Calculated properties

Calculations on a single Ru adatom at a B step (with a triangular microfacet) of Rh(111) with GGA-PBEsol (remark: the adatom is metastable, as it's lower once it enters or rearranges the surface; functionals disagree on its spin) yield a distance to the nearest Rh atom at the step's foot of 2.47 Å, a Bader charge at the step's foot of 0.16 e and an absolute value of the Hirshfeld magnetic moment at the step's foot of 0.76 μB.